Calculated properties

compound; system; method; remark; result
Ag at the Σ9 (111)/(-1-15)[1-10] asymmetric tilt grain boundary in fcc Cu; substituting for Cu 3.2 Å from the boundary plane, one solute atom per 1.00 nm²; r2SCAN meta-GGA; this method missed its lab check; solute segregation energy, referenced to a substitutional site in bulk Cu (negative values favour segregation) -0.28 eV
Bi at the Cu(111)/TaN(0001) coincidence interface with Ta-terminated WC-type TaN; one solute atom per 0.66 nm², matched at 4:3 surface cells, rotated by 30°, TaN strained by -0.6% and -0.6%; DFT (PBEsol); "not checked against measurements; an idealized interface, with no sites tried inside the TaN"; lowest segregation energy, referenced to a substitutional site in bulk Cu (negative values favour segregation) -0.09 eV